First-principles data

crystal; system; functional; remark; ΔE_diss(0 K) [eV]
gas-phase dissociation W(SiMe3)F5⁻ → W(SiMe3)F4⁻ + F; -; ωB97M-V//ωB97X-D3(BJ); not checked against measurements; 4.71
gas-phase dissociation ZnH(SMe)⁺ → ZnH + SMe⁺; -; ωB97M-V//ωB97X-D3(BJ); not checked against measurements; 3.80
unimolecular decomposition of HfF⁻ to Hf and F⁻ in vacuum; -; ωB97M-V//ωB97X-D3(BJ); "not checked against measurements; an atom's spin-orbit lowering may be too small; more diffuse functions might bind the anion more; the ion is at best metastable"; 3.52
gas-phase dissociation SnCl3(NC4H8)⁺ → SnCl3 + NC4H8⁺ (rearranged); ligand: pyrrolidino; ωB97M-V//ωB97X-D3(BJ); "not checked against measurements; the ion is at best metastable"; -0.33
gas-phase dissociation GaHEt⁺ → GaEt⁺ + H; -; ωB97M-V//ωB97X-D3(BJ); not checked against measurements; 2.70
dissociation of gaseous Zr(CF3)Cl3⁻ into ZrCl3⁻ and CF3; -; ωB97M-V//ωB97X-D3(BJ); "not checked against measurements; a ground state's spin is unsure"; 3.51
gas-phase dissociation MoOCl(OiPr)⁻ → MoOCl + OiPr⁻; -; ωB97M-V//ωB97X-D3(BJ); not checked against measurements; 4.06
gas-phase dissociation AlCpCl⁻ (rearranged) → AlCl + Cp⁻; -; ωB97M-V//ωB97X-D3(BJ); not checked against measurements; 1.60
gas-phase fragmentation of the SiH2Br2⁻ anion to SiHBr2⁻ and atomic hydrogen; -; ωB97M-V//ωB97X-D3(BJ); not checked against measurements; 1.84
gas-phase reaction ReS3⁻ → ReS2 + S⁻; -; ωB97M-V//ωB97X-D3(BJ); not checked against measurements; 6.14
gas-phase dissociation SiCl2(OtBu)⁻ → SiCl(OtBu) + Cl⁻; -; ωB97M-V//ωB97X-D3(BJ); not checked against measurements; 1.59
Os⁺ production from gas-phase OsCl⁺ by loss of atomic chlorine; -; ωB97M-V//ωB97X-D3(BJ); "not checked against measurements; includes a large, rough spin-orbit shift"; 3.45
IrO2I⁺ → IrOI⁺ + O (gas phase); -; ωB97M-V//ωB97X-D3(BJ); "not checked against measurements; a ground state's spin is unsure; spin-contaminated"; 4.51
the gas-phase dissociation Pt(MeCp)Me2⁻ → PtMe2 + MeCp⁻; -; ωB97M-V//ωB97X-D3(BJ); not checked against measurements; 2.33
gas-phase elimination of the NCO⁻ anion from Hf(NCO)2⁻ to leave Hf(NCO); -; ωB97M-V//ωB97X-D3(BJ); not checked against measurements; 3.10
the gas-phase dissociation GaMe2(NC4H8)⁻ → GaMe2⁻ + NC4H8; ligand: pyrrolidino; ωB97M-V//ωB97X-D3(BJ); "not checked against measurements; the ion is at best metastable"; 2.18
gas-phase dissociation InMeI⁺ → InMe + I⁺; -; ωB97M-V//ωB97X-D3(BJ); not checked against measurements; 5.25
gas-phase dissociation NEtMe⁺ (rearranged) → NEt⁺ (rearranged) + CH3; parent molecule: ethylmethylaminyl radical; ωB97M-V//ωB97X-D3(BJ); not checked against measurements; 4.83
gas-phase dissociation Co(MeCp)(CO)2⁺ → Co(MeCp)(CO)⁺ + CO; -; ωB97M-V//ωB97X-D3(BJ); "not checked against measurements; the double hybrid and the other functionals disagree; a ground state's spin is unsure"; 1.49
gas-phase dissociation AlCl3(NCMe)⁺ → AlCl3⁺ + MeCN; NCMe: acetonitrile; ωB97M-V//ωB97X-D3(BJ); not checked against measurements; 2.73
the gas-phase dissociation SnCl3(NH2)⁻ → SnCl3⁻ + NH2; -; ωB97M-V//ωB97X-D3(BJ); not checked against measurements; 0.96
gas-phase fragmentation of the IrO2F2⁻ anion to IrOF2⁻ and atomic oxygen; -; ωB97M-V//ωB97X-D3(BJ); "not checked against measurements; unsure, as CCSD(T) disagrees"; 4.32
the gas-phase dissociation CF3CF=CH2⁺ → CF3 + CH2=CF⁺; parent molecule: 2,3,3,3-tetrafluoropropene; ωB97M-V//ωB97X-D3(BJ); not checked against measurements; 2.66
SiCl2I2⁺ → SiCl2I⁺ + I (gas phase); -; ωB97M-V//ωB97X-D3(BJ); not checked against measurements; 1.05
gas-phase dissociation ZnMe(CH2Ph)⁻ → ZnMe + CH2Ph⁻; -; ωB97M-V//ωB97X-D3(BJ); "not checked against measurements; the ion is at best metastable"; 1.54
gas-phase dissociation Si(vinyl)2⁺ → Si(vinyl)⁺ + C2H3; -; ωB97M-V//ωB97X-D3(BJ); not checked against measurements; 2.53
dissociation of gaseous RhF(CO)3⁻ into RhF(CO)2⁻ and CO; -; ωB97M-V//ωB97X-D3(BJ); not checked against measurements; 0.51
gas-phase dissociation EtCpH⁺ → EtCp + H⁺; parent molecule: 1-ethylcyclopentadiene; ωB97M-V//ωB97X-D3(BJ); not checked against measurements; 9.07
gas-phase dissociation TiCl3(acac)⁺ → TiCl2(acac) + Cl⁺; acac: acetylacetonato; ωB97M-V//ωB97X-D3(BJ); not checked against measurements; 6.81
gas-phase dissociation Rh(Me-amd)⁺ → Rh + Me-amd⁺ (rearranged); Me-amd: N,N'-dimethylacetamidinato; ωB97M-V//ωB97X-D3(BJ); "not checked against measurements; a ground state's spin is unsure; an atom's spin-orbit lowering may be too small"; 4.90
gas-phase dissociation Hf(NMe2)(OH)2⁺ → Hf(OH)2 + NMe2⁺; -; ωB97M-V//ωB97X-D3(BJ); "not checked against measurements; a ground state's spin is unsure; the ion is taken intact, though it has a lower isomer"; 6.53
gas-phase reaction OCH3⁻ → HCHO + H⁻; parent molecule: methoxy radical; ωB97M-V//ωB97X-D3(BJ); not checked against measurements; 1.65